CeGdCu2O2S2 [P4mm] | DFT (r2SCAN) | energy above the convex hull: 36 meV per atom | E_coh: 5.63 eV atom⁻¹ | crystal density: 6.78 g cm⁻³
K2Si2O5 [Cc] | DFT (r2SCAN) | energy above the convex hull: 0.0 meV per atom | E_coh: 5.54 eV atom⁻¹ | crystal density: 2.58 g cm⁻³ [lab value: K2Si2O5 (phase not stated): density 2.5 g/cm³]